DFT results

DFT-r2SCAN predicts that Ta$_{\mathrm{i}}$ in 4H-silicon carbide [P6$_{3}$mc] (net spin 1 μB at charge +4 and 0 μB at charge +3) (remark: the same atoms are lower as another defect; an unsure charge correction; one charge would lose its carrier to a band; such values missed their lab check) has a relaxation energy (charge +4, from the geometry of charge +3) of 0.39 eV, a Huang Rhys factor (charge +4, from the geometry of charge +3) of 15, an effective phonon energy (charge +4, along the +4/+3 configuration coordinate) of 21 meV, a relaxation energy (charge +3, from the geometry of charge +4) of 0.46 eV, a Huang Rhys factor (charge +3, from the geometry of charge +4) of 16 and an effective phonon energy (charge +3, along the +4/+3 configuration coordinate) of 24 meV.

HSE06+rVV10 on r²SCAN+rVV10 geometries predicts that rhodium adatom on freestanding polycrystalline-type graphene with a 21.8° tilt grain boundary of pentagon-heptagon (5-7) dislocations (remark: not checked against measurements) has a barrier to pass through the sheet from where it lands of 6.08 eV.

ωB97M-V//ωB97X-D3(BJ) predicts that the gas-phase dissociation ZnCl2(SMe2)⁺ (in loosely held pieces) → ZnCl(SMe2)⁺ + Cl (remark: not checked against measurements) has a dissociation energy at 0 K of 1.60 eV.

ωB97M-V//ωB97X-D3(BJ) gives the gas-phase abstraction SiF4 + SiH3 → SiF3 + SiH3F a Eckart tunneling factor at the highest transition state (100 °C) of 1, a Eckart tunneling factor at the highest transition state (200 °C) of 1, a Eckart tunneling factor at the highest transition state (300 °C) of 1 and a Eckart tunneling factor at the highest transition state (400 °C) of 1.

r²SCAN ΔSCF gives an O atom (neighbours Ga at 1.90 Å (which has 4 O), Ga at 1.93 Å (5 O), Ga at 1.94 Å (5 O), Ga at 2.31 Å (4 O); 2.61 Å from the defect) at interstitial H (charge -1; as H on metal; nearest metals Ga at 1.6 Å, Zn at 1.7 Å, Ga at 2.5 Å, Ga at 3.0 Å and In at 3.0 Å) in amorphous multicomponent oxide with In, Ga and Zn cations in a mole ratio of 2:3:1 (remark: not checked against measurements; a learned potential made the glass; usually not the lowest form at this charge; includes a lasting rearrangement of the glass; without the cell's charged background, about 0.2 eV higher per unit of positive charge) a core-level O 1s binding-energy shift (relative to its element's mean in the defect-free film) of 0.20 eV.

ωB97X-D3(BJ) predicts that the Pt(CH₃)Cl(CO)₂···Al(CH₃)₂Cl product complex formed by gas-phase ligand exchange between PtCl₂(CO)₂ and Al(CH₃)₃ (2S+1 = 1) has a Pt-Cl distance (bond that the reaction breaks) of 3.35 Å, a Pt-Cl Mayer bond order (bond that the reaction breaks) of 0.09, a Al-C distance (bond that the reaction breaks) of 4.13 Å, a Al-C Mayer bond order (bond that the reaction breaks) of 0.00, a Pt-C distance (bond that the reaction forms) of 2.06 Å and a Pt-C Mayer bond order (bond that the reaction forms) of 0.91.

rev-vdW-DF2 with HSE06 band edges predicts that interstitial Na in hexagonal La2O3 [P-3m1] (with the pure elements as reservoirs) (remark: a lower state may be missing; not checked against measurements) has a formation energy with Fermi level in mid gap of 0.78 eV and a most stable charge with Fermi level in mid gap of 1 e.

r²SCAN+rVV10 gives one Pt atom on free-standing monolayer h-BN with a single B vacancy, at 2% biaxial tension (where it lands, in a periodic sheet of 71 atoms) a highest filled level relative to the vacuum (on the atom's side) of -4.37 eV and a lowest empty level relative to the vacuum (on the atom's side) of -3.85 eV.

HSE06 on r²SCAN geometries gives a Ga atom (bonded to 4 O; 2.38 Å from the defect) at interstitial H (charge -1; as a hydroxyl; nearest metals Ga at 2.4 Å, Zn at 2.7 Å, In at 2.7 Å, Ga at 2.9 Å and Ga at 3.0 Å) in non-crystalline InGaZnO$_{4}$ (remark: such values missed their lab check; a learned potential made the glass; metals trap two of the electrons, and in HSE06 such forms are almost never as stable as charge +1; includes a lasting rearrangement of the glass) a quadrupole coupling C_Q of ⁷¹Ga of 20.3 MHz.

transition-state theory on r²SCAN+rVV10 gives the reaction MoCl5 → MoCl4* + Cl* at a full inhibitor layer of butanethiol (bound by BuSH → C4H9* + S* + ½ H2; 2.7 per nm²), less one molecule per cell, on clean W(110) (1.48 nm² cell, gas at 10 Pa) (remark: not checked against measurements; an unconfirmed saddle; with estimated vibrations) a Arrhenius activation energy of the reaction from the adsorbed state (400 °C) of 0.73 eV, a log10 of the prefactor of the reaction from the adsorbed state in s⁻¹ (400 °C) of 13.2, a log10 of the rate constant of the reaction from the adsorbed state in s⁻¹ (400 °C) of 7.7, a log10 of the reverse rate constant in s⁻¹ (400 °C) of 7.1 and a log10 of the forward rate per site in s⁻¹, ignoring the reverse reaction (400 °C) of 4.1.

r²SCAN with spin–orbit coupling + Boltzmann transport with a constant mean free path gives LiPdAl2 [Fm-3m] (r2SCAN structure) (remark: not checked against measurements) a transverse orbital magnetoresistance Δρ/ρ (averaged over three axes, with field times mean free path at 100 T nm) of 0.52 %, a transverse orbital magnetoresistance Δρ/ρ (averaged over three axes, with field times mean free path at 1000 T nm) of 18 %, a longitudinal orbital magnetoresistance Δρ/ρ (averaged over three axes, with field times mean free path at 100 T nm) of 0.33 % and a longitudinal orbital magnetoresistance Δρ/ρ (averaged over three axes, with field times mean free path at 1000 T nm) of 15 %.

RPBE//rev-vdW-DF2 gives the reaction TaH2(Cp)* → TaH(Cp)* + H* on N-terminated ε-TaN(10-11) (remark: the barrier may be too low, as DFT didn't follow the whole path) an activation barrier from the adsorbed reactant of 0.71 eV.

harmonic transition-state theory on optB88-vdW//rev-vdW-DF2 predicts that RuH$_{2}$(PF$_{3}$)$_{2}$* → RuH$_{2}$(PF$_{3}$)* + PF$_{3}$* on Al/RuAl(100) (Al-terminated substrate, 7.4 added Al/nm²) (1.07 nm² cell) (remark: the same calculation in rev-vdW-DF2 missed its lab check on clean surfaces' barriers) has a log10 of the forward rate constant in s⁻¹ (200 °C) of 1.8, a log10 of the forward rate constant in s⁻¹ (300 °C) of 3.8, a log10 of the forward rate constant in s⁻¹ (400 °C) of 5.2 and a log10 of the backward rate constant in s⁻¹ (300 °C, per site at unit coverages) of 4.3.

a collision-limit estimate on ωB97M-V//PBE0-D3(BJ) gives the gas-phase reaction Ti(NMe2)3(Me-amd) → Ti(NMe2)2(Me-amd) + NMe2 (Me-amd: N,N'-dimethylacetamidinato) (remark: not checked against measurements) a log10 of an upper bound on the high-pressure rate constant in s⁻¹ (200 °C) of -6.9, a log10 of an upper bound on the high-pressure rate constant in s⁻¹ (300 °C) of -2.1 and a log10 of an upper bound on the high-pressure rate constant in s⁻¹ (400 °C) of 1.2.

LAK on r²SCAN geometries predicts that an In atom (bonded to 6 O; 3.31 Å from the defect) at interstitial H (charge -1; as H on metal; nearest metals Zn at 1.6 Å, In at 2.1 Å, Zn at 2.6 Å, Zn at 2.7 Å and Zn at 3.1 Å) in amorphous multicomponent oxide with In, Ga and Zn cations in a mole ratio of 3:1:2 (remark: such values missed their lab check, which had only other elements; a learned potential made the glass; usually not the lowest form at this charge) has a quadrupole coupling C_Q of ¹¹⁵In of -221 MHz.

HSE06 + transition-state theory with a kT/h prefactor gives a regular Si-Si bond near the interface of SiO2 on Si0.5Ge0.5(001) strained to Si (1.6 Å into the Si0.5Ge0.5 from interface 1, total charge 0, reaction: Si-Si + H2 → Si-H + H-Si) (remark: one path at one site in one model; the reactants have a lower arrangement; not checked against measurements) a log10 of the zero-point-corrected forward rate per second (at 125 °C) of -7.6 and a log10 of the zero-point-corrected forward rate per second (at 400 °C) of 1.0.

LAK on r²SCAN geometries gives As-site-doped InAs (F-43m) with 2.8×10²⁰ Se atoms per cm³ (1.56% of that sublattice) (periodic array of neutral dopants, at the undoped r2SCAN+rVV10 lattice, no spin-orbit coupling) (remark: the same calculation in HSE06 missed its lab check) a rise of the absorption edge (undoped host with as many electrons in rigid bands) of 1.153 eV, an optical effective mass (undoped host with as many electrons in rigid bands) of 0.242 m_e and a unscreened plasma energy (undoped host with as many electrons in rigid bands) of 1.26 eV.

ωB97M-V//ωB97X-D3(BJ) predicts that the gas-phase ion-pair formation e⁻ + AlH(NMe2)2 → AlH(NMe2)⁺ + NMe2⁻ + e⁻ (remark: not checked against measurements) has a thermochemical threshold energy at 0 K of 10.05 eV.

r²SCAN ΔSCF on r²SCAN+rVV10 geometries gives an F atom (bonded to 2 Al of the surface) of the adsorbed product of the step MoF6 → MoF5* + F* on clean Al(111) (coverage 0.91 per nm²) (remark: its lab check passed, but had no case like this; the product may have lower forms) a core-level F 1s binding energy (from the Fermi level, calibrated to one measured line) of 686.11 eV.

PBEsol on rescaled r²SCAN geometries gives decohesion between adjacent (111) planes in Pt (platinum) [Fm$\bar{3}$m] (cut between atomic planes 2.27 Å apart) (remark: not checked against measurements) a relaxed work of separation (both faces together, in the 1×1 cell) of 3.68 J/m², a rigid work of separation (both faces together, unrelaxed) of 3.68 J/m² and a peak traction (in rigid separation, estimated at r2SCAN's peak opening) of 30.0 GPa.

B2GP-PLYP-D3(BJ)//ωB97X-D3(BJ) predicts that the gas-phase ion-pair formation e⁻ + MoCp(CO)(NO) → MoCp(CO)⁺ + NO⁻ + e⁻ (remark: not checked against measurements) has a thermochemical threshold energy at 0 K of 10.32 eV.

DFT-PBEsol gives Si [Fd-3m] (in shear on (111) along [11-2], other stresses relaxed) (remark: the same calculation in r2SCAN missed its lab check) an ideal shear strength (first peak of the true stress) of 6.68 GPa.

PBE0-D3(BJ)//ωB97X-D3(BJ) predicts that the gas-phase electron–SiHF$_{2}$I collision process yielding the SiF$_{2}$I⁺ fragment ion, a neutral H atom and 2 free electrons (remark: not checked against measurements) has a thermochemical threshold energy at 0 K of 11.97 eV.

B2GP-PLYP-D3(BJ)//ωB97X-D3(BJ) gives the gas-phase dissociation SnMe3(SiMe3) → SnMe2(SiMe3) + CH3 (remark: not checked against measurements) a bond dissociation energy at 0 K of 2.81 eV.

transition-state theory on ωB97M-V//r²SCAN+rVV10 gives the reaction O-H* + Mo(NtBu)2(NMe2)2 → O-Mo(NtBu)(NHtBu)(NMe2)2* (Mo(NtBu)2(NMe2)2 = bis(tert-butylimido)bis(dimethylamido)molybdenum) on amorphous Ta2O5 with 4.7 OH per nm² (1.27 nm² cell, gas at 10 Pa) (remark: r2SCAN+rVV10 missed its lab check on sticking probabilities; a lower, reacted state exists; crowded by its periodic images; one patch of a glass that a learned potential made; the slab has a lower form; with estimated vibrations) a log10 of the rate constant of the reaction from the adsorbed state in s⁻¹ (250 °C) of 4.4.

HSE06 ΔSCF on r²SCAN+rVV10 geometries gives a surface Al atom (bonded to 3 O, and to F of the adsorbate; 0.7 Å above the adsorbate-free surface's top heavy atom; one of 2 alike) beside reacted MoF6 (split into F4Mo (on Al and O) and 2 × F (on Al)) on clean (0001) face of Al$_{2}$O$_{3}$ in the alpha phase (coverage 0.73 per nm²) (remark: its lab check passed, but had no case like this; its calibration, in a metal, may not carry over; other products may be lower) a core-level Al 2p3/2 binding energy (from the vacuum level of the adsorbate-free surface, calibrated to one measured line) of 78.85 eV.

RPBE//rev-vdW-DF2 gives PO* + * → O* + P* on Rh(111), with * a surface site an activation barrier from the adsorbed reactant of 1.62 eV.

RPBE gives a single Cu adatom on Cu(111) with Ag in a quarter of its top layer (remark: the same calculation in r2SCAN+rVV10 missed its lab check on metal adatoms; the added element's arrangement is assumed) an adsorption energy from the free atom (negative if bound) of -2.440 eV.

DFT-HSE06 predicts that As$_{\mathrm{Zr}}$ in monoclinic zirconium dioxide [P2$_{1}$/c] (remark: the host's gap may be too narrow; this method missed its lab check) has a transition level above valence band (+1/-1) of 2.37 eV and a transition level below conduction band (+1/-1) of 2.90 eV.

rev-vdW-DF2 predicts that AlH(CH$_{2}$CHCH$_{2}$)* on Al/Rh-terminated RhAl(110) has a shortest bond from adsorbate Al to surface Rh of 2.40 Å, a shortest bond from adsorbate Al to surface Al of 2.91 Å, a shortest bond from adsorbate H to surface Rh of 1.65 Å, a longest Al-C bond length within the adsorbate of 2.52 Å, a longest C-C bond length within the adsorbate of 1.48 Å and a Al-H bond length within the adsorbate of 2.02 Å.

ωB97M-V//ωB97X-D3(BJ) predicts that gas-phase dissociative attachment (e + Mo(CO)₂(NO) → NO + Mo(CO)₂⁻) (remark: not checked against measurements) has a thermochemical threshold energy at 0 K of 1.36 eV.

PBE0-D3(BJ)//ωB97X-D3(BJ) gives the gas-phase dissociation Ta(NtBu)Br2 → TaBr2 + NtBu (remark: not checked against measurements; a ground state's spin is unsure) a bond dissociation energy at 0 K of 6.07 eV.